Calculated properties

formula, symmetry, system, method, result
delta-Cr, -, (100) surface, RPBE, RPBE-calculated oxygen adsorption energy ΔE_O* -1.83 eV; RPBE-calculated carbon adsorption energy ΔE_C* 0.99 eV; RPBE adsorption energy difference E_ads(C) − E_ads(O) 2.82 eV
V2Pt3, I4/mmm, (001) surface, RPBE, RPBE-calculated oxygen adsorption energy ΔE_O* 2.09 eV
Sc2Hf3N4, P-3m1, (10-13) surface, RPBE, RPBE-calculated oxygen adsorption energy ΔE_O* -3.32 eV; RPBE-calculated carbon adsorption energy ΔE_C* 1.02 eV; RPBE adsorption energy difference E_ads(C) − E_ads(O) 4.34 eV
ZrSb, P213, "(201) surface, slab: large", RPBE, RPBE-calculated oxygen adsorption energy ΔE_O* -2.27 eV